the reaction Rh(C2H4)2(acac)* → Rh(C2H4)2* + acac* on Rh(211) precovered with 7.9 NH per nm², 1.78 nm² cell, acac: acetylacetonate by r2SCAN+rVV10//rev-vdW-DF2 (remark: the same calculation in rev-vdW-DF2 missed its lab check on clean surfaces' barriers; the slab's lower magnetic state isn't used; it binds differently on the clean surface) => coverage-induced shift of the transition-state energy from its clean-surface value, both relative to the gas phase 3.19 eV
reaction Ni(tmeda)Cl2* → Ni(tmeda)Cl* + Cl* on Al/Ni-terminated NiAl(110) precovered with 7.3 CH3 per nm², 1.64 nm² cell, tmeda: tetramethylethylenediamine by r2SCAN+rVV10//rev-vdW-DF2 (remark: the same calculation in rev-vdW-DF2 missed its lab check on clean surfaces' barriers; only an estimate, as no saddle converged; may be bound too weakly, as this method favours another spin; it binds differently on the clean surface) => coverage-induced shift of the transition-state energy from its clean-surface value, both relative to the gas phase 0.94 eV
HCOOH(ads) → HCO(ads) + OH(ads) on Ru(101̄5) at a 1,3-cyclohexadiene precoverage of 1.2 nm⁻², 1.69 nm² cell, chd: 1,3-cyclohexadiene by RPBE//rev-vdW-DF2 (remark: the clean surface's cell may differ in width) => coverage-induced shift of the transition-state energy from its clean-surface value, both relative to the gas phase 0.18 eV
H₂O* decomposition to OH* + H* over Mo(110) in the presence of coadsorbed ethylcyclopentadienyl (EtCp) at 2.3 nm⁻², cell cross-section 1.75 nm^2 by rev-vdW-DF2 (remark: this method missed its lab check on clean surfaces' barriers; the clean surface's cell may differ in width) => coverage-induced shift of the transition-state energy from its clean-surface value, both relative to the gas phase 0.22 eV
SiH₃CH₃(ads) → SiH₂CH₃(ads) + H(ads) on C54 TiSi₂(111) (Si termination, CH₃ precoverage 10.3 nm⁻²), cell cross-section 1.36 nm^2 by optB88-vdW//rev-vdW-DF2 (remark: the same calculation in rev-vdW-DF2 missed its lab check on clean surfaces' barriers; the layer has a lower arrangement that the search missed; the barrier may be too high, as the path starts above the reactants' lowest state; the surface itself rearranges; counts from the reactant's rearranged layer; may include a further rebuilding of the surface; it binds differently on the clean surface; the clean surface's value is doubtful) => coverage-induced shift of the transition-state energy from its clean-surface value, both relative to the gas phase 2.42 eV
the reaction Ir(cod)(Cp)* → Ir(cyclo[CCHCHCHCH])(cod)* + H* on Ir(211) precovered with 7.7 NH per nm², 1.82 nm² cell, cod: 1,5-cyclooctadiene by optB88-vdW//rev-vdW-DF2 (remark: the same calculation in rev-vdW-DF2 missed its lab check on clean surfaces' barriers; the clean surface was searched harder than the layer; the clean surface's value is doubtful; it binds differently on the clean surface) => coverage-induced shift of the transition-state energy from its clean-surface value, both relative to the gas phase 2.40 eV
the reaction SiH3CH3* → CH3* + SiH3* on Si-terminated Mo3Si(110) precovered with 8.9 Si per nm², 1.35 nm² cell by r2SCAN+rVV10//rev-vdW-DF2 (remark: the same calculation in rev-vdW-DF2 missed its lab check on clean surfaces' barriers; the surface itself rearranges; it binds differently on the clean surface) => coverage-induced shift of the transition-state energy from its clean-surface value, both relative to the gas phase 1.58 eV
reaction Mo((CH3)3CN)2(N(CH3)2)2* → Mo((CH3)3CN)2(N(CH3)2)* + N(CH3)2* on Si-terminated tetragonal MoSi2(112) precovered with 1.8 (CH3)3CN per nm², cell cross-section 1.65 nm^2 by RPBE//rev-vdW-DF2 (remark: the barrier may be far too high, as the path may not begin at the reactant's lowest pose; the surface itself rearranges; the layer rearranges into a higher form than its reference, and a lower one may exist; the clean surface was searched harder than the layer) => coverage-induced shift of the transition-state energy from its clean-surface value, both relative to the gas phase 3.49 eV
SiH₂Cl₂* dissociation to SiH₂Cl* and Cl* on the Ni/Si-terminated NiSi(111) surface at a preadsorbed CH₂CHCH₂ coverage of 1.7 nm⁻², cell cross-section 1.16 nm^2 by optB88-vdW//rev-vdW-DF2 (remark: the same calculation in rev-vdW-DF2 missed its lab check on clean surfaces' barriers; the saddle is mainly another motion than the bond's breaking; the clean surface's value is doubtful) => coverage-induced shift of the transition-state energy from its clean-surface value, both relative to the gas phase -0.28 eV
reaction NiCp(NO)* → Ni(cyclo[CCHCHCHCH])(NO)* + H* on Ni-terminated δ-Ni2Si(100) (axes b < a < c) precovered with 5.7 CH3 per nm², cell cross-section 1.05 nm^2 by optB88-vdW//rev-vdW-DF2 (remark: the same calculation in rev-vdW-DF2 missed its lab check on clean surfaces' barriers; the layer rearranges into a higher form than its reference, and a lower one may exist; it binds differently on the clean surface) => coverage-induced shift of the transition-state energy from its clean-surface value, both relative to the gas phase 1.41 eV
the reaction Cu(P(CH3)3)(acac)* → Cu(P(CH3)3)* + acac* on Al-terminated θ-CuAl2(001) precovered with 1.6 acac per nm², 1.83 nm² cell, acac: acetylacetonate by optB88-vdW//rev-vdW-DF2 (remark: the same calculation in rev-vdW-DF2 missed its lab check on clean surfaces' barriers; the layer rearranges into a higher form than its reference, and a lower one may exist; only an estimate, as no saddle converged; the clean surface's value is doubtful) => coverage-induced shift of the transition-state energy from its clean-surface value, both relative to the gas phase -0.07 eV
RhCl₃* dissociation to RhCl₂* + Cl* on the Si-terminated (011) surface of MnP-type RhSi, axes ordered b < a < c, with a precoverage of 12.6 Si per nm², cell cross-section 1.58 nm^2 by optB88-vdW//rev-vdW-DF2 (remark: the same calculation in rev-vdW-DF2 missed its lab check on clean surfaces' barriers; the surface itself rearranges; the layer rearranges into a higher form than its reference, and a lower one may exist; the search may have missed a lower arrangement of the layer; only an estimate, as no saddle converged; the clean surface's value is doubtful) => coverage-induced shift of the transition-state energy from its clean-surface value, both relative to the gas phase -1.15 eV
the reaction NiCl* → Ni* + Cl* on Si-terminated NiSi2(111) precovered with 15.6 Ni per nm², 1.15 nm² cell by r2SCAN+rVV10//rev-vdW-DF2 (remark: the same calculation in rev-vdW-DF2 missed its lab check on clean surfaces' barriers; the saddle has no imaginary mode on a rigid slab; the clean surface was searched harder than the layer) => coverage-induced shift of the transition-state energy from its clean-surface value, both relative to the gas phase 0.04 eV